Computed values

GaAlNP (space group Cm)
functional: MACE-MPA-0 (machine-learned potential)
formation energy: -0.59 eV per atom

cadmium zinc manganese oxide (CdZnMn4O8) (space group F222)
functional: LAK
remark: doubtful: it includes the strain energy of another functional's geometry
formation energy: -2.03 eV per atom

MgZnBr4, sheet
functional: SevenNet-l3i5 (machine-learned potential)
formation energy: -1.26 eV per atom

BiGaSe2Te (space group P3m1)
functional: PBEsol+D3(BJ)
remark: doubtful: it includes the strain energy of another functional's geometry
formation energy: -0.28 eV per atom

Cd3Hg3SSe5 (space group P3m1)
functional: PBE+D3
formation energy: -0.39 eV per atom

titanium platinum nickel silicide (Ti2PtNiSi4) (space group Pm)
functional: DFT (PBE)
formation energy: -0.51 eV per atom

lead oxide (PbO), free-standing 2D crystal
functional: DFT (PBE)
formation energy: -1.10 eV per atom

CdZnSSe (space group R3m)
functional: rev-vdW-DF2
formation energy: -0.70 eV per atom

Hf2NbCN2 (space group P-3m1)
functional: DFT (PBE)
formation energy: -1.29 eV per atom

silver aluminum molybdenum oxide (AgAlMo2O8) (space group P2)
functional: PW91
remark: doubtful: it includes the strain energy of another functional's geometry
formation energy: -1.90 eV per atom

Al4NAsSb2 (space group R3m)
functional: DFT (PBE)
remark: doubtful: it includes the strain energy of another functional's geometry
formation energy: -0.11 eV per atom

ScSb3Se3Te3 (space group R3m)
functional: optB88-vdW
remark: doubtful: it includes the strain energy of another functional's geometry
formation energy: -0.44 eV per atom

tin vanadium germanide (SnVGe2) (space group P-4m2)
functional: DFT (LDA)
remark: doubtful: it includes the strain energy of another functional's geometry
formation energy: 0.58 eV per atom

HfSiO4 (space group P-3m1)
functional: DFT (PBE)
formation energy: -2.80 eV per atom
expt.: HfSiO4 (hafnon (zircon structure), I41/amd): formation enthalpy = -2050.6 kJ/mol, or -3.5422 eV/atom (298 K, drop solution calorimetry)

chalcopyrite ZnSnP2 (space group I-42d)
functional: DFT (PBE)
formation energy: -0.17 eV per atom
expt.: formation enthalpy = -86.6 kJ/mol, or -0.224 eV/atom

strontium hafnium zirconium oxide (Sr2HfZrO6) (space group P4/m)
functional: TPSS
remark: doubtful: it includes the strain energy of another functional's geometry
formation energy: -3.40 eV per atom

pyrochlore Cd2Ta2O7
functional: MACE-MPA-0 (machine-learned potential)
formation energy: -2.42 eV per atom

zirconium niobium titanium silicide (ZrNb2TiSi4) (space group Pmm2)
functional: PET-OMat-S (machine-learned potential)
formation energy: -0.42 eV per atom

zirconium titanium molybdenum nitride (Zr3Ti3MoN7) (space group Cm)
functional: DFT (r2SCAN)
remark: doubtful: it includes the strain energy of another functional's geometry
formation energy: -1.69 eV per atom

calcium manganese niobium oxide (Ca2MnNbO6) (space group P4/mmm)
functional: DFT (r2SCAN)
remark: doubtful: it includes the strain energy of another functional's geometry
formation energy: -2.94 eV per atom

Hf2TiNbN4 (space group Imma), Imma order with 46% unlike pairs
functional: TPSS
remark: doubtful: it includes the strain energy of another functional's geometry
formation energy: -1.65 eV per atom

titanium silicide (Ti2Si) (space group R-3m)
functional: DFT (PBE)
formation energy: -0.18 eV per atom

CuScNF (space group P3m1)
functional: MS2
formation energy: -1.34 eV per atom

MgZn2Se3 (space group P3m1)
functional: DFT (PBEsol)
remark: doubtful: it includes the strain energy of another functional's geometry
formation energy: -0.83 eV per atom

GaAlAsP (space group I212121)
functional: DFT (r2SCAN)
formation energy: -0.58 eV per atom

GeSiC2 (space group P63mc)
functional: DFT (PBEsol)
formation energy: 0.08 eV per atom

AlBP2 (space group P3m1)
functional: DFT (PBE)
formation energy: -0.22 eV per atom

AuIn3 intermetallic (space group Pm-3n)
functional: optB88-vdW
formation energy: 0.00 eV per atom

strontium calcium titanium oxide (Sr2CaTi2O7) (space group I4mm)
functional: MACE-MPA-0+D3(BJ) (machine-learned potential)
formation energy: -3.33 eV per atom

Al2NP (space group P3m1)
functional: DFT (PBE)
remark: doubtful: it includes the strain energy of another functional's geometry
formation energy: -0.68 eV per atom

Al2AsSb (space group Pmm2)
functional: SevenNet-0+D3(BJ) (machine-learned potential)
formation energy: -0.25 eV per atom

TlAuBi2 intermetallic (space group P4/mmm)
functional: PET-OMAD-S (machine-learned potential)
formation energy: 0.10 eV per atom